DFT results

* PuAm2O6 [P-3m1]: r2SCAN+U abs. cross section per particle volume (small sphere in water, 400–700 nm) 7.7 μm²/μm³, abs. cross section per particle volume (small sphere in water, 700–1350 nm) 15 μm²/μm³
* Y2CoNiGe4 [Amm2]: r2SCAN abs. cross section per particle volume (small sphere in water, 400–700 nm) 15 μm²/μm³, abs. cross section per particle volume (small sphere in water, 700–1350 nm) 7.7 μm²/μm³
* strontium platinum germanide SrPt3Ge2 [P63/mmc, hexagonal]: r2SCAN abs. cross section per particle volume (small sphere in water, 400–700 nm) 22 μm²/μm³, abs. cross section per particle volume (small sphere in water, 700–1350 nm) 3.3 μm²/μm³
* intermetallic NbVCo2 [P4/mmm, tetragonal]: r2SCAN abs. cross section per particle volume (small sphere in water, 400–700 nm) 8.0 μm²/μm³, abs. cross section per particle volume (small sphere in water, 700–1350 nm) 4.7 μm²/μm³